r2SCAN gives Nb3V3Pt2 (R32) a Nb 4d partial density of states at the Fermi level per eV per Nb atom of 0.63, a V 3d partial density of states at the Fermi level per eV per V atom of 1.33 and a Pt 5d partial density of states at the Fermi level per eV per Pt atom of 0.34. r2SCAN predicts that trirutile-type Li2GeF6 has an average electron effective mass of 0.86 mₑ. r2SCAN gives Ni4Cu (I4/m) an elastic tensor component C11 of 309 GPa, an elastic tensor component C12 of 145 GPa, an elastic tensor component C13 of 169 GPa, an elastic tensor component C33 of 281 GPa, an elastic tensor component C44 of 132 GPa and an elastic tensor component C66 of 107 GPa. r2SCAN gives Ca4MgS5 (Immm) a Mg–S nearest-neighbor distance of 2.68 Å and a Ca–S nearest-neighbor distance of 2.77 Å. r2SCAN predicts that Ni5Rh2 (C2/c) has a saturation magnetization of 0.87 T and a spin polarization at EF of -78 %. r2SCAN predicts that La3Ag11 (Immm) has a La 5d partial density of states at the Fermi level per eV per La atom of 1.19, a La 4f partial density of states at the Fermi level per eV per La atom of 0.14 and an Ag 4d partial density of states at the Fermi level per eV per Ag atom of 0.041. r2SCAN predicts that TlCu2F8 (I422) has a Cu–F nearest-neighbor distance of 1.82 Å and a Tl–F nearest-neighbor distance of 2.26 Å. r2SCAN gives the Mössbauer hyperfine parameters of 119Sn in Sc6SnSe3 (P21/m) a chemical isomer shift of tin relative to SnO2 or CaSnO3 of 1.76 mm/s, a nuclear quadrupole splitting of Sn of 0.61 mm/s and an electric field gradient (EFG) Vzz at tin nuclei of -7.19 ×10²¹ V/m².